CuLaSrSe₃ (Pnma) / r2SCAN+rVV10 / mean surface energy of the equilibrium shape 0.65 J/m² / share of the equilibrium shape on its main form of face 35 % / flatness of the equilibrium shape 1.02 / elongation of the equilibrium shape 1.15 / sphericity of the equilibrium shape 0.90 / formation energy of a 5 nm particle -1.697 eV per atom
TaSiSe (P4/nmm) / r2SCAN+rVV10 / mean surface energy of the equilibrium shape 0.53 J/m² / share of the equilibrium shape on its main form of face 72 % / flatness of the equilibrium shape 6.3 / elongation of the equilibrium shape 1 / sphericity of the equilibrium shape 0.57 / formation energy of a 5 nm particle -0.514 eV per atom
tetragonal InTe (I4/mcm) / r2SCAN+rVV10 / mean surface energy of the equilibrium shape 0.35 J/m² / share of the equilibrium shape on its main form of face 33 % / flatness of the equilibrium shape 1 / elongation of the equilibrium shape 1.73 / sphericity of the equilibrium shape 0.93 / formation energy of a 5 nm particle -0.280 eV per atom
Th₄Te₅ (I4/m), face: (0 0 1) / r2SCAN / mean surface energy of the equilibrium shape 0.51 J/m² / share of the equilibrium shape on its main form of face 59 % / flatness of the equilibrium shape 1 / elongation of the equilibrium shape 1.19 / sphericity of the equilibrium shape 0.84 / formation energy of a 5 nm particle -1.157 eV per atom
Pd₃Ca₄C₁₂ (P3̄m1) / r2SCAN / mean surface energy of the equilibrium shape 0.76 J/m² / share of the equilibrium shape on its main form of face 61 % / elongation of the equilibrium shape 1
TaNb7O20 (Immm) / r2SCAN / mean surface energy of the equilibrium shape 0.60 J/m² / share of the equilibrium shape on its main form of face 76 % / flatness of the equilibrium shape 1.02 / sphericity of the equilibrium shape 0.80 / formation energy of a 5 nm particle -2.821 eV per atom
ZrSiSe (P4/nmm) / PBEsol / mean surface energy of the equilibrium shape 0.65 J/m² / share of the equilibrium shape on its main form of face 69 % / flatness of the equilibrium shape 4.73 / elongation of the equilibrium shape 1 / sphericity of the equilibrium shape 0.64 / formation energy of a 5 nm particle -1.047 eV per atom
Ti₉CsSb₆Te₆ (P3̄1m) / r2SCAN+rVV10 / mean surface energy of the equilibrium shape 0.41 J/m² / share of the equilibrium shape on its main form of face 60 % / flatness of the equilibrium shape 3.1 / elongation of the equilibrium shape 1 / formation energy of a 5 nm particle -0.610 eV per atom
NaTiW5Si12N24 (Pmm2) / r2SCAN+rVV10 / mean surface energy of the equilibrium shape 0.67 J/m² / share of the equilibrium shape on its main form of face 84 % / flatness of the equilibrium shape 10.45 / elongation of the equilibrium shape 1.03 / sphericity of the equilibrium shape 0.43
TiLiKSiO₅ (P4/nmm) / r2SCAN (remark: with most of the surface rearranged) / mean surface energy of the equilibrium shape 0.82 J/m² / share of the equilibrium shape on its main form of face 35 % / flatness of the equilibrium shape 1.57 / elongation of the equilibrium shape 1 / sphericity of the equilibrium shape 0.89 / formation energy of a 5 nm particle -2.780 eV per atom
CsBa₂Ta₂O₉B (P4̄2₁m) / r2SCAN / mean surface energy of the equilibrium shape 0.49 J/m² / share of the equilibrium shape on its main form of face 59 % / flatness of the equilibrium shape 2.76 / elongation of the equilibrium shape 1 / sphericity of the equilibrium shape 0.75 / formation energy of a 5 nm particle -2.947 eV per atom
AlBiO₃ (I4/m) / r2SCAN+rVV10 / mean surface energy of the equilibrium shape 1.10 J/m² / share of the equilibrium shape on its main form of face 49 % / flatness of the equilibrium shape 1 / elongation of the equilibrium shape 1.26 / sphericity of the equilibrium shape 0.92 / formation energy of a 5 nm particle -2.240 eV per atom